{"formula": "Ni3S2", "sg": "R32", "case": "(10-11) surface, 8.1 Å film", "xc": "DFT-PBE", "work function [eV]": 4.63}
{"formula": "Ni (nickel)", "case": "(111) surface plane, film thickness 6.0 Å", "xc": "DFT (LDA)", "work function [eV]": 5.31, "experiment": "work function = 5.22 eV (fcc, single crystal, (111) face, thermionic emission)"}
{"formula": "rock-salt zirconium mononitride", "case": "(001) surface plane, film thickness 13.7 Å", "xc": "DFT (LDA)", "work function [eV]": 2.43, "experiment": "ZrN (Fm-3m): work function = 3.9 eV"}
{"formula": "hexagonal vanadium diboride", "case": "(112̄0) surface plane, film thickness 9.0 Å", "xc": "optB86b-vdW", "work function [eV]": 5.36, "experiment": "VB2 (P6/mmm): work function = 3.88 eV"}
{"formula": "FeCo2", "sg": "P-6m2", "case": "(11-20) surface, 6.1 Å film", "xc": "DFT-r2SCAN", "work function [eV]": 4.31}
{"formula": "monoclinic NiPdSi₂", "sg": "P2₁/m", "case": "(010) surface plane, film thickness 6.8 Å", "xc": "DFT-r2SCAN", "work function [eV]": 4.68}
{"formula": "Cd", "case": "(111) film, about 13 Å thick, with Sn for the outermost Cd", "xc": "rSCAN", "work function [eV]": 3.97}
{"formula": "cubic SnFe₃", "sg": "Fm3̄m", "case": "(110) surface plane, film thickness 8.4 Å", "xc": "DFT-PBEsol", "work function [eV]": 4.60}